Calculated properties

crystal; space group; case; method; result
magnesium zinc oxide (MgZnO2); P4/mmm; biaxial ε_∥ = -1.5%, (100) plane; PBE; "lowest zone-center optical phonon frequency (negative if imaginary) 178.1 cm^-1; direction-averaged optical dielectric constant 4.250"
hafnium zirconium niobium nitride (HfZrNbN3); P3m1; -; PET-MAD-S 1.6 (machine-learned potential); lowest zone-center optical phonon frequency (negative if imaginary) 106.8 cm^-1
Ta-Mo compound Ta3Mo; P4/mmm; biaxial ε_∥ = -2.25%, (001) plane; PET-OMAD-S (machine-learned potential); lowest zone-center optical phonon frequency (negative if imaginary) 117.6 cm^-1
sodium niobium sulfide (NaNbS3); R3c; -; SevenNet-0+D3(BJ) (machine-learned potential); lowest zone-center optical phonon frequency (negative if imaginary) 70.87 cm^-1
Pb2Sn2SeTe3; P4/mmm; -; MACE-MPA-0 (machine-learned potential); lowest zone-center optical phonon frequency (negative if imaginary) -87.21 cm^-1
Mo-Ni compound Mo2Ni; P-3m1; -; PBEsol; lowest zone-center optical phonon frequency (negative if imaginary) 56.28 cm^-1
ZnSc2GeO6; P-6m2; -; MACE-MPA-0 (machine-learned potential); lowest zone-center optical phonon frequency (negative if imaginary) -42.99 cm^-1
MgZn3Sb2S; P4/mmm; -; PET-MAD-S 1.6 (machine-learned potential); lowest zone-center optical phonon frequency (negative if imaginary) -151.3 cm^-1
SnSiO4; F-43m; -; PBEsol; "lowest zone-center optical phonon frequency (negative if imaginary) -122.2 cm^-1; direction-averaged optical dielectric constant 2.234; n_∞ (orientational average) 1.495; Δn (n_e − n_o) 0.000"
TaPBr; -; atomically thin sheet; MACE-MPA-0 (machine-learned potential); lowest zone-center optical phonon frequency (negative if imaginary) 112.3 cm^-1
hcp Re; -; under uniaxial strain of -1.6% in the [1-100] direction; PET-OMat-S (machine-learned potential); lowest zone-center optical phonon frequency (negative if imaginary) 107.2 cm^-1
Be-Pt compound Be12Pt; I4/mmm; uniaxial strain ∥ [001]: +2.25%, transverse dimensions constant; CHGNet 0.3.0 (machine-learned potential); lowest zone-center optical phonon frequency (negative if imaginary) -30.52 cm^-1
Sc5YN6; C2/m; -; PET-MAD-S 1.6+D3(BJ) (machine-learned potential); lowest zone-center optical phonon frequency (negative if imaginary) 165.1 cm^-1
TiSi2; Fm-3m; -; r2SCAN; lowest zone-center optical phonon frequency (negative if imaginary) 214.7 cm^-1
Ba2TaSnO6; P4/mmm; -; MACE-MPA-0 (machine-learned potential); lowest zone-center optical phonon frequency (negative if imaginary) -57.70 cm^-1
LaRh3Si2; P6/mmm; -; PET-MAD-S 1.6 (machine-learned potential); lowest zone-center optical phonon frequency (negative if imaginary) 63.26 cm^-1
ScIn2BN4; P3m1; -; PET-MAD-S 1.6 (machine-learned potential); lowest zone-center optical phonon frequency (negative if imaginary) -314.7 cm^-1
cubic ZrO2; Fm-3m; at 2 GPa; PBE; lowest zone-center optical phonon frequency (negative if imaginary) 229.5 cm^-1
lead zirconium hafnium oxide (Pb3Zr2HfO9); Amm2; -; SevenNet-l3i5 (machine-learned potential); lowest zone-center optical phonon frequency (negative if imaginary) -64.39 cm^-1
magnesium zinc oxide (MgZn2O3); P3m1; biaxial ε_∥ = -3%, (0001) plane; CHGNet 0.3.0 (machine-learned potential); lowest zone-center optical phonon frequency (negative if imaginary) 45.43 cm^-1
zinc titanium oxide (ZnTiO3); Pna21; biaxial ε_∥ = +3%, (001) plane; r2SCAN; lowest zone-center optical phonon frequency (negative if imaginary) 68.38 cm^-1
barium europium silicide (Ba3EuSi8); Cmmm; -; SevenNet-l3i5 (machine-learned potential); lowest zone-center optical phonon frequency (negative if imaginary) -54.92 cm^-1
Pd2AgBi; Fm-3m; -; PET-OMAD-S (machine-learned potential); lowest zone-center optical phonon frequency (negative if imaginary) 102.3 cm^-1
nickel silicide (NiSi2); Fm-3m; under uniaxial strain of +2.4% in the [001] direction; GFN1-xTB (tight binding); lowest zone-center optical phonon frequency (negative if imaginary) 154.2 cm^-1
magnesium silver bismuth oxide (Mg2AgBiO4); Pmc21; -; MACE-MPA-0 (machine-learned potential); lowest zone-center optical phonon frequency (negative if imaginary) 19.41 cm^-1
CdZnSSe; P3m1; +3.6% uniaxial strain along [0001]; PET-OMAD-S (machine-learned potential); lowest zone-center optical phonon frequency (negative if imaginary) 50.01 cm^-1
Ta3Co3Ge2Si; P-6; -; SevenNet-0 (machine-learned potential); lowest zone-center optical phonon frequency (negative if imaginary) 66.73 cm^-1
hcp Hf; -; -; PBE; lowest zone-center optical phonon frequency (negative if imaginary) 78.25 cm^-1
zinc bismuth titanium oxide (ZnBi2TiO6); R3; -; PBEsol; lowest zone-center optical phonon frequency (negative if imaginary) 90.15 cm^-1
TiSiO4; Cmmm; -; PBE; lowest zone-center optical phonon frequency (negative if imaginary) 25.52 cm^-1
gallium antimonide (GaSb); -; -4.5% (111) biaxial strain, out-of-plane dimension fixed; CHGNet 0.3.0+D3(BJ) (machine-learned potential); lowest zone-center optical phonon frequency (negative if imaginary) 159.8 cm^-1
HfWCN; P4/mmm; -; PET-MAD-S 1.6 (machine-learned potential); lowest zone-center optical phonon frequency (negative if imaginary) -105.7 cm^-1